DFT results

* CuYGdO4 (space group Cmcm): DFT-HSE06 net spin moment 1.0 μB/atom
* BaRhTeO6 (space group P312), (11-20) surface, 5.2 Å film: DFT-r2SCAN net spin moment 0.1 μB/atom
* IrCo4Ni3 (space group P3m1), (11-20) surface, 5.1 Å film: HSE12s (remark: doubtful: the cells may be in different spin or electronic states, so their differences needn't come from the stated change) net spin moment 1.5 μB/atom
* Mn5B2Ga (space group I4/mcm): DFT-r2SCAN net spin moment 1.3 μB/atom
* FeGdSi (space group P4/nmm): DFT-PBEsol net spin moment 2.4 μB/atom; vs observed: saturation moment per atom 2.37 μB (PbFCl type)
* Sn2TiIn3O6 (space group C2/m): PBEsol+SOC net spin moment 0.1 μB/atom
* Ta2MnS6 (space group C2/m), 2D form, 1L: HSE06+D3(BJ) net spin moment 0.1 μB/atom
* In2MnZr2S6 (space group C2/m), (010) surface, 10.9 Å film: DFT-HSE06 (remark: not the ground state) net spin moment 0.5 μB/atom